Computed values

| compound | method | unit-cell edge length a [Å] | density [g/cm^3] | mean nearest-neighbour distance [Å] | minimum atomic pair distance r<sub>min</sub> [Å] | expt. |
|---|---|---|---|---|---|---|
| L12 Zr<sub>3</sub>Al | DFT (PBE) | 4.381 | 5.936 | 3.098 | 3.098 | a = 4.372 Å (Cu3Au type), density 5.971 g/cm³ (X-ray density) |